Q: What does HSE06 give for Nb$_{2}$FeIr$_{2}$CoAl$_{2}$ (P$\bar{4}$m2) (remark: doubtful)?
A: The cell volume per atom is 14.5 Å^3/atom.

Task: estimate the PBEsol result for Cs$_{4}$RuO$_{4}$ (C2/m).
Answer: heat of formation -1.27 eV atom⁻¹

Task: estimate the SevenNet-l3i5 (machine-learned potential) result for MnRh$_{4}$Au (P$\bar{1}$).
Answer: shear modulus (VRH average) 65.91 GPa, VRH Young's modulus 177.3 GPa, maximum zone-centre phonon frequency ω$_{max}$ of the modelled cell 223.7 cm⁻¹, ν$_{VRH}$ 0.345, speed of sound (longitudinal, polycrystalline) 4.720 km/s and isotropic aggregate V$_{S}$ 2.297 km/s

Q: What does BEEF-vdW give for Lu$_{3}$Co$_{2}$Zn (P4/mmm)?
A: The heat of formation is -0.29 eV atom⁻¹.

Q: What does HSE06+BSE give for Li$_{3}$MoO$_{3}$F$_{3}$ (R3)?
A: The electron–hole binding energy of the lowest direct excitonic state is 3.336 eV and the optical gap (lowest bright exciton) is 3.946 eV.

Task: estimate the r2SCAN result for Pb$_{2}$STe (I$\bar{4}$2d).
Answer: calculated density 5.746 g/cc, mean nearest-neighbor separation 2.930 Å, cell parameter a 6.908 Å, unit cell dimension c 13.91 Å and average of the 4 shortest interatomic distances from the Pb site 3.005 Å

Q: What does HSE06 give for magnesium manganese zinc nitride (MgMnZn2N) (No. 123) (at the lattice parameters of MgMnNi2N)?
A: The mean density of states in a window of roughly ±0.2 eV centred on E$_{F}$ is 0.151 states/eV per atom, the degree of spin polarisation around E$_{F}$ is -26.10 % and the largest local spin magnetic moment μ$_{spin}$ is 2.979 μB.

Task: estimate the AM05+SOC result for Cu$_{5}$Al$_{3}$ (P3m1) (remark: doubtful).
Answer: mean density of states in a window of roughly ±0.2 eV centred on E$_{F}$ 0.336 states/eV per atom

Task: estimate the r2SCAN result for WNiAl (Cmmm).
Answer: cell volume per atom 13.5 Å^3/atom

Task: estimate the BEEF-vdW result for Al$_{2}$TaN$_{3}$O (Immm).
Answer: cell volume per atom 12.4 Å^3/atom

Task: estimate the HSE06 result for a sheet of As5P (remark: doubtful).
Answer: electron affinity χ 3.56 eV

Task: estimate the r2SCAN result for CdHg$_{3}$S$_{2}$Te$_{2}$ (R3m).
Answer: cell parameter a 4.422 Å, unit cell dimension c 43.41 Å, calculated density 7.004 g/cc and mean nearest-neighbor separation 2.659 Å